Calculations on YScAl2N4 (C2/m, No. 12) with HSE12s yield a computed Eg of 2.05 eV.